At the DFT (LDA) level, tetragonal CsKPdH2 in I4mm (remark: doubtful) shows a static dielectric constant of 11. At the DFT (r2SCAN) level, scheelite lutetium orthovanadate (+2.4% biaxial strain in the (110) plane) shows a static dielectric constant of 17. According to r²SCAN+D4, monoclinic MgCd2HgS4 in Pm has a static dielectric constant of 10. According to DFT (PBEsol), rhombohedral YTlTe2 in R-3m (remark: doubtful) has a static dielectric constant of 22. According to DFT (PBEsol), monoclinic Rb2WO2F4 in C2/m has a static dielectric constant of 11. According to r²SCAN+D3(BJ)-ATM, hexagonal K2SeS in P63mc (+4.5% biaxial strain in the (0001) plane) has a static dielectric constant of 8. According to DFT (r2SCAN), orthorhombic Hf3SiO8 in Immm (remark: doubtful: two programs disagree under PBEsol) has a static dielectric constant of 34. At the DFT (PBEsol) level, tetragonal Ba3CaSe4 in P4/mmm (-4.5% uniaxial strain along [110], other dimensions held) shows a static dielectric constant of 19.